First-principles data

Q: What does hybrid DFT (HSE06) give for Ge1 Pb1 Sn2 Te4 in Cm, no. 8?
A: The theoretical smallest direct gap is 0.64 eV.

Task: estimate the r²SCAN+rVV10 result for Al1 F4 N1 O2 in P21/c, no. 14.
Answer: theoretical smallest direct gap 3.72 eV

Q: What does hybrid DFT (HSE06) give for LiGeB6 in Cmce?
A: The theoretical smallest direct gap is 3.09 eV.

Q: What does hybrid DFT (HSE06) give for NaInSn2P4 in I-4?
A: The theoretical smallest direct gap is 1.20 eV.